First-principles data

## cubic bismuth platinum sulfide (BiPtS) (P213, cubic)
DFT (r2SCAN) results
remark: metallic, and in good metals electrons carry most of the heat
Pugh's ratio B/G: 2.90
P-wave velocity VP: 3.68 km s⁻¹
transverse elastic wave velocity vt: 1.79 km s⁻¹
average elastic wave velocity vm: 2.01 km s⁻¹
Debye temperature θD: 215 K
κph,min: 0.52 W/m·K